According to r2SCAN on HSE06 geometries, a complex of a Cl-on-C substitution and a P-on-Si substitution in 4H-SiC [P6₃mc] (4H, charge state -1, S = 1/2, hexagonal C and quasi-cubic Si sites, approximately C1 symmetry) has a total spin population on the C atoms of 0.29 electrons, a total spin population on the Cl atoms of 0.02 electrons, a total spin population on the P atoms of 0.00 electrons and a total spin population on the Si atoms of 0.68 electrons.